Calculated properties

According to LC-ωPBE, a Si dangling bond (backed by three Si) near the interface of Al2O3 on Si(001) (0.5 Å into the Si from interface 2, the lower (001) face of Si against Al2O3, total charge 0, reaction: Si• + H2 → Si-H + H) (remark: one path at one site in one model; the same calculation in HSE06 missed its lab check) has a ΔE_rxn (separated reactants → separated products) of 0.93 eV.
According to DFT (r2SCAN), antipolar orthorhombic (Pbca) Hf0.5Zr0.5O2 with Ba on 6.25% of the cation sites and Ta on 12.5% of the cation sites (stress-free, one quasi-random Hf13Zr13Ta4Ba2O64 cell) (remark: not checked against measurements) has a pseudocubic short-axis length of 5.059 Å, an intermediate edge length of the pseudocubic cell of 5.115 Å and a maximum pseudocubic lattice parameter of 5.283 Å.
According to optB86b-vdW on r2SCAN geometries, Pd migration by the vacancy mechanism in TaB2 in P6/mmm (on Ta's site, paired with a vacancy of Ta) (remark: not checked against measurements) has a solute–vacancy binding energy (positive = attractive) of 0.09 eV.
At the HSE06 on r2SCAN geometries level, a Ga atom (bonded to 4 O; 2.94 Å from the defect) at interstitial H (charge -1; as a hydroxyl; nearest metals Ga at 2.2 Å, Ga at 2.3 Å, Ga at 2.3 Å, Ga at 2.6 Å and Ga at 2.7 Å) in amorphous indium-gallium oxide (1:5 In:Ga) (remark: such values missed their lab check; a learned potential made the glass; metals trap two of the electrons, and in HSE06 such forms are almost never as stable as charge +1; includes a lasting rearrangement of the glass; the sign means little, as η is near 1) shows a C_Q (e²qQ/h) of ⁷¹Ga of -20.7 MHz.
At the transition-state theory on RPBE//r2SCAN+rVV10 level, the ligand transfer F* + SOCl2 → Cl* + SOFCl, which hands Cl to a top Al atom (originally bonded to 5 F) on α-AlF3(01-12) at the pentacoordinated surface site (lateral cell area of 1.92 nm²) (remark: r2SCAN+rVV10 missed its lab check on barriers; a higher saddle may lie on the way; a lower path may exist; the barrier may be largely the molecule's release from another site) shows a log10 of the rate of passing over the activation barrier in s⁻¹ per available site, gas reactant at 1 Torr, 250 °C of -10.1, a log10 of the rate of passing over the activation barrier in s⁻¹ per available site, gas reactant at 1 Torr, 350 °C of -8.3, a log10(k/s⁻¹) from the adsorbed state at 150 °C of -3.6, a log10(k/s⁻¹) from the adsorbed state at 250 °C of -0.4 and a log10(k/s⁻¹) from the adsorbed state at 350 °C of 1.8.
At the optB88-vdW//rev-vdW-DF2 level, the reaction Al(C2H5)2(acac)* → Al(C2H5)2* + acac* on Al/Cu-terminated θ-CuAl2(101) (acac: acetylacetonate) (remark: the same calculation in rev-vdW-DF2 missed its lab check; the barrier may be far too high, as the path may not begin at the reactant's lowest pose; DFT didn't follow the whole path) shows an activation barrier relative to the adsorbed reactant of 0.75 eV and an E_a,app (from the gas-phase reactant) of -0.64 eV.
At the r2SCAN+rVV10 level, a top Zr atom (originally bonded to 6 F; already out on the surface, 6.4 Å from its lattice site) carrying 1 TMEDA (TMEDA = tetramethylethylenediamine) on F-covered monoclinic ZrO2(-111), 18.0 F atoms/nm² (with surface reconstruction, 1.33 nm² surface cell) (remark: the surface has many rebuilt forms, and lower ones may exist; the surface is metastable, as it has a lower form) shows an atoms-in-molecules (AIM) Bader charge of Zr of 2.75 e, a total Bader charge on the ligands of 0.30 e, an outward movement of the Zr atom of -1.35 Å, a shortest surface bond of the Zr atom of 2.09 Å and a number of bonds anchoring the zirconium atom to the surface that remain of 4.
According to DFT (r2SCAN), interstitial K at the perfect screw dislocation in Si in Fd-3m (Burgers vector 1/2⟨110⟩, line along ⟨110⟩, core structure: glide set, reconstructed with a double period, one defect per 15.4 Å of line) (remark: this method missed its lab check; the core shifts or is rebuilt, so it depends on the defects' spacing) has a binding energy to the dislocation in charge state +1 (positive = attractive) of 4.93 eV.
According to PBEsol + harmonic transition-state theory on rescaled r2SCAN geometries and vibrations, an excess oxygen atom in a-Mo36Si18N46 (averaged over cells, tunneling neglected) (remark: not checked against measurements; the glass itself settled at a saddle, which makes this unsure; a most stable site has a host atom moved to another place, and a lower one may have been missed; for H in metallic glasses such barriers are mostly above the measured ones; a learned potential made the glass; may be off by several orders of magnitude) has a log₁₀ D (D in m²/s) at 25 °C of -57.2, a log₁₀ D (D in m²/s) at 100 °C of -47.1 and a log₁₀ D (D in m²/s) at 400 °C of -29.1.
At the LAK on r2SCAN geometries level, an O atom (bonded to 1 Ga and 3 Zn at 1.89 to 2.11 Å) in amorphous gallium-zinc oxide (1:2 Ga:Zn) (defect-free, melt-quenched sample 6) (remark: such values missed their lab check; a learned potential made the glass) shows a ¹⁷O NMR quadrupolar coupling parameter C_Q of -2.16 MHz.
At the DFT (r2SCAN) level, an O atom (bonded to 2 Ga and 1 Zn; to 1 In, 2 Ga and 1 Zn without the defect; 3.92 Å from the defect) at an O vacancy with one H 2.7 Å away (charge -1; as H on metal; the missing O was bonded to 2 In and 1 Zn; the metals nearest to the vacant site are Zn at 1.7 Å, In at 1.7 Å, In at 2.3 Å, Zn at 3.2 Å and In at 3.3 Å) in amorphous InGaZnO4 of low density (5.53 g/cm³) (remark: not checked against measurements; a learned potential made the glass; metals trap two of the electrons, and in HSE06 such forms are almost never as stable as charge +1; without the cell's charged background, about 0.2 eV higher per unit of positive charge; with the core hole its sign may differ) shows an initial-state contribution to the O 1s binding energy shift from the average over O atoms in the defect-free film of 0.54 eV and an initial-state contribution to the O 1s binding energy shift, referenced to the same atom with no defect present of -0.11 eV.
According to harmonic transition-state theory on r2SCAN+rVV10//rev-vdW-DF2, N(CH3)2 ligand loss, Al(N(CH3)2)2(C5H4Et)(ads) → Al(N(CH3)2)(C5H4Et)(ads) + N(CH3)2(ads), on the Al-terminated RuAl(100) surface (remark: the same calculation in rev-vdW-DF2 missed its lab check on barriers; an adsorbate's ring lies on the surface, and has nearly left its metal) has a log10 of the rate constant of the forward reaction in s⁻¹ at 200 °C of 3.2, a log10 of the rate constant of the forward reaction in s⁻¹ at 300 °C of 5.0 and a log10 of the rate constant of the forward reaction in s⁻¹ at 400 °C of 6.3.
According to DFT (r2SCAN), vacancy-compensated Al-doped Pca2₁ HfO2, Al on 12.5% of cation sites and vacancies on 3.12% of O sites ((001)-oriented film at 0% epitaxial strain, biaxial, one Hf28Al4O62 special quasirandom structure, uniform switching in which polar layers become spacers and vice versa) (remark: not checked against measurements; a more distorted form of the stress-free polar phase is lower) has a ferroelectric switching energy barrier of 13.4 meV per formula unit, an E_reversed − E_initial (dopants fixed in place) of -19.4 meV per formula unit and a c-axis spontaneous polarization, half the polarization change on switching of 27.9 μC/cm2.
According to optB88-vdW//rev-vdW-DF2, the reaction Rh(CH2CHCHCH2)(Cp)* → Rh(CH2CHCHCH)(Cp)* + H* on Rh(111) precovered with 7.6 CO per nm² (simulation cell of 1.57 nm² in the surface plane) (remark: the same calculation in rev-vdW-DF2 missed its lab check on clean surfaces' barriers; only an estimate, as no saddle converged) has an E_a,app (from the gas-phase reactant) of -1.54 eV.
According to DFT (r2SCAN), the B_Al–Zr_Al pair in wurtzite aluminum nitride in P63mc (charge +1, C1 symmetry, local vibrational mode: the 2nd highest of 3 found about its light atoms, mostly of atoms other than the defect's B, in a phonon gap) (remark: its lab check passed, but had no case like this; the structure may be metastable in r2SCAN; the defect has a further local mode, which wasn't calculated) has a change in harmonic wavenumber when the defect's boron-11 atom is replaced by boron-10 of 1.1 cm-1.
At the B2GP-PLYP-D3(BJ)//ωB97X-D3(BJ) level, the gas-phase dissociative electron attachment e⁻ + MgPh2 → MgPh⁻ + Ph (remark: not checked against measurements) shows a thermochemical threshold E_th(0 K) of 2.03 eV.
At the DFT (r2SCAN) level, interstitial O near the a-HfO2/a-Al2O3 interface (distance to interface 1 = 3.1 Å, in a-HfO2, local coordination 2 Hf + 1 O at q = +2, 3 Hf at q = -2) (remark: one site in one model; one charge is only metastable; the glass itself may hold the carrier; includes a wider rearrangement of the stack; the defect moves or rebonds away from this site; not converged with the cell's size; the same calculation in HSE06 missed its lab check) shows a +1/0 trap level above the valence band edge of amorphous HfO2 of -0.28 eV.
At the TASK on r2SCAN geometries level, Mg-substituted 4H-SiC (P63mc, dopant concentration 7.6×10²⁰ cm⁻³, 1.56% of C positions) (periodic dopant array (neutral), hexagonal site, first shell 4 Si, lattice not relaxed for doping (undoped r2SCAN), Cs point group at the site, without SOC) (remark: not checked against measurements; another form is close in energy, and other methods may prefer it; one dopant per cell can't show mixed charge states) shows a number of free charge carriers in the host bands per impurity atom of 0.00.
According to r2SCAN+rVV10, an O vacancy near the interface of SiO2 on a Si0.75Ge0.25(110) layer strained to the Si lattice (0.1 Å into the Si0.75Ge0.25 from interface 1, total charge 0, reaction: Si-Si + H2O → Si-OH + H-Si) (remark: one path at one site in one model; an end point may not be fully relaxed; not checked against measurements) has a formation energy of the initial state from the neutral site and gas-phase H2O of -0.33 eV, an apparent reaction barrier measured from the isolated neutral site and gaseous H2O of 1.21 eV and an energy of the final state with respect to the neutral site plus free H2O of -0.81 eV.
At the HSE06 on r2SCAN geometries level, an O atom (bonded to 2 Ga and 1 Zn; 2.77 Å from the defect) at an O vacancy holding two H (charge +2; as one H on metal and a hydroxyl; the missing O was bonded to 2 Ga and 2 Zn; nearest metals Ga at 1.9 Å, Zn at 1.9 Å, Ga at 2.4 Å, Zn at 2.5 Å and Zn at 3.3 Å) in amorphous gallium-zinc oxide (2:1 Ga:Zn) (remark: such values missed their lab check; a learned potential made the glass) shows a ¹⁷O NMR quadrupolar coupling parameter C_Q of 5.63 MHz.
According to rev-vdW-DF2, the band of the Si-O stretch of OH bonded to Si and Y (one mode per cell) at the reacting site after the step Y-O-H* + HfCl4 → Y-O-HfCl3* + HCl (earlier: YCp3 binds at O-H and loses Cp as CpH, then H2O replaces the grafted group's Cp with OH, releasing CpH (twice)) on SiO2(101) (α-cristobalite, 4.9 single silanols/nm²) (lateral cell size 1.6 nm²) (remark: not checked against measurements; one OH had gained or lost an atom beforehand, which the equation doesn't show; the product may have lower forms) has an IR intensity per cell from the dynamic dipole normal to the surface of 20 km/mol.
According to B3LYP-D4/C-PCM with no outer waters, aqueous-phase [Cu(NH3)(H2O)5]3+ (six-coordinate octahedral, total spin 1) has a bond length d(Cu–N_ammonia) of 2.031 Å, a distance from Cu to the nearest coordinated water oxygen of 2.002 Å and a longest Cu–water bond distance of 2.046 Å.
According to ωB97X-D3(BJ), the exchange reaction WHF5(g) + AlH3(g) → WH2F4(g) + AlH2F(g) has a molar entropy of the transition structure for elementary step 2 of 2 on the singlet PES relative to the separated reactants (298 K, 1 bar) of -173.8 J/(mol K) and a zero-point energy contribution to the transition-state enthalpy relative to the separated reactants (singlet pathway, step 2 of 2) of 17.0 kJ mol⁻¹.
According to r2SCAN+rVV10 with HSE06 band edges + a hydrogenic model with r2SCAN's band mass, interstitial Si in Bi3SbTe6 in R-3m (an ordered alloy, in the growth that favours it most, with chemical potentials relative to the elements of -0.1 eV for Si) (remark: a lower state may be missing; not checked against measurements) has a formation energy at the VBM for charge state +1 of 1.71 eV and a formation energy at the VBM for charge state 0 of 2.40 eV.